First-principles data

[BEEF-vdW] CuAu-ordered InCuS2 in P-4m2, tetragonal, (110)-plane biaxial strain: +3%: lowest zone-center optical phonon frequency (negative if imaginary) = 62.59 cm-1
[DFT-PBEsol] Pt3Pd3GeSi2 in P-6, hexagonal: lowest zone-center optical phonon frequency (negative if imaginary) = 56.74 cm-1, basal-plane ρ_e-ph at 300 K = 24.36 μΩ cm, phonon-induced electrical resistivity in the c direction at 300 K = 20.12 μΩ cm, electron-phonon mass enhancement parameter λ = 0.257, 300 K electron mean free path = 11.64 nm
[PET-OMat-S (machine-learned potential)] SnSi5C6 in P3m1, trigonal: lowest zone-center optical phonon frequency (negative if imaginary) = 95.88 cm-1, κ_l,avg (300 K) = 122.3 W/m·K, phonon thermal conductivity κ_ph in the plane normal to c at 300 K = 158.6 W/m·K, c-axis κ_lat at 300 K = 49.52 W/m·K, isotopically pure lattice thermal conductivity κ_pure at 300 K, averaged over x, y and z = 148.1 W/m·K
[DFT-PBEsol] Pd6ScSb in P4/mmm, tetragonal: lowest zone-center optical phonon frequency (negative if imaginary) = 54.98 cm-1, basal-plane ρ_e-ph at 300 K = 24.85 μΩ cm, phonon-induced electrical resistivity in the c direction at 300 K = 29.49 μΩ cm, electron-phonon mass enhancement parameter λ = 0.236, 300 K electron mean free path = 10.87 nm
[DFT-r2SCAN] Mn3Mg3Se4Te2 in P3m1, trigonal (remark: not the ground state): lowest zone-center optical phonon frequency (negative if imaginary) = 23.79 cm-1
[MACE-MPA-0 (machine-learned potential)] Rb2Li2OBr2 in I4/mmm: lowest zone-center optical phonon frequency (negative if imaginary) = -205.2 cm-1
[DFT-PBEsol] RhCr2 in Fd-3m, cubic: lowest zone-center optical phonon frequency (negative if imaginary) = 157.0 cm-1
[CHGNet 0.3.0 (machine-learned potential)] KLiCu2Br4 in I222, +0.5% uniaxial strain along [010]: lowest zone-center optical phonon frequency (negative if imaginary) = -29.72 cm-1
[DFT-HSE06] wurtzite BeTe: lowest zone-center optical phonon frequency (negative if imaginary) = 70.58 cm-1
[PBEsol+D4] MgKRbH4 in I4mm, tetragonal, 20 GPa: lowest zone-center optical phonon frequency (negative if imaginary) = 120.2 cm-1, average high-frequency dielectric constant = 3.841, directionally averaged long-wavelength refractive index = 1.960, optical birefringence (extraordinary minus ordinary) = -0.016
[PET-OMat-S (machine-learned potential)] Pb2K2Se3 in C2/m, monoclinic: lowest zone-center optical phonon frequency (negative if imaginary) = 28.69 cm-1
[DFT-r2SCAN] SnGeO4 in I41md: lowest zone-center optical phonon frequency (negative if imaginary) = 130.8 cm-1, κ_l,avg (300 K) = 17.57 W/m·K, phonon thermal conductivity κ_ph in the plane normal to c at 300 K = 14.21 W/m·K, c-axis κ_lat at 300 K = 24.31 W/m·K, isotopically pure lattice thermal conductivity κ_pure at 300 K, averaged over x, y and z = 18.06 W/m·K
[DFT-r2SCAN] SnHfGe2O8 in Cmmm, orthorhombic: lowest zone-center optical phonon frequency (negative if imaginary) = 91.52 cm-1
[DFT-r2SCAN] Heusler InPd2Mg, using the TiPd2In cell parameters: lowest zone-center optical phonon frequency (negative if imaginary) = 111.3 cm-1
[PET-OMat-S (machine-learned potential)] GaIn3Ca2Te8 in Pm, monoclinic, +3.6% biaxial strain parallel to (010), zero out-of-plane strain: lowest zone-center optical phonon frequency (negative if imaginary) = 22.14 cm-1
[PET-OMat-S (machine-learned potential)] MoSi2-type Ti2Pd in I4/mmm: lowest zone-center optical phonon frequency (negative if imaginary) = 149.0 cm-1
[DFT-PBEsol] Cu3CaB2 in P6/mmm, hexagonal: lowest zone-center optical phonon frequency (negative if imaginary) = 147.1 cm-1
[DFT-PBEsol] Al3Cu2PtIr2 in Cmm2, orthorhombic: lowest zone-center optical phonon frequency (negative if imaginary) = 56.45 cm-1, electron-phonon mass enhancement parameter λ = 0.376, 300 K electron mean free path = 7.467 nm
[SevenNet-0 (machine-learned potential)] Ni2W in Immm, orthorhombic, using the WPt2 cell parameters: lowest zone-center optical phonon frequency (negative if imaginary) = 36.97 cm-1
[DFT-PBEsol] B3 BeS, (001)-plane biaxial strain: +3%: lowest zone-center optical phonon frequency (negative if imaginary) = 547.3 cm-1
[DFT-PBEsol] 2H-CuScO2: lowest zone-center optical phonon frequency (negative if imaginary) = 52.08 cm-1
[DFT-r2SCAN] ZrMgN2 in R-3m, rhombohedral: lowest zone-center optical phonon frequency (negative if imaginary) = 164.8 cm-1, κ_l,avg (300 K) = 16.57 W/m·K, phonon thermal conductivity κ_ph in the plane normal to c at 300 K = 19.01 W/m·K, c-axis κ_lat at 300 K = 11.71 W/m·K, isotopically pure lattice thermal conductivity κ_pure at 300 K, averaged over x, y and z = 17.15 W/m·K
[DFT-PBEsol] Ga2CuAsS2 in I-4m2, tetragonal: lowest zone-center optical phonon frequency (negative if imaginary) = 68.90 cm-1
[HSEsol] AlTlMn4 in Cmmm, orthorhombic: lowest zone-center optical phonon frequency (negative if imaginary) = -36.95 cm-1